| Crystal | Symmetry | System | Method | Computed E_g [eV] |
|---|---|---|---|---|
| YHfRu2 | P4/mmm | -2.4% biaxial strain in the (001) plane | rVV10 | 0.00 |
| CuSO₃ | #11 | keeping the AgSO₃ lattice | LDA+U | 0.89 |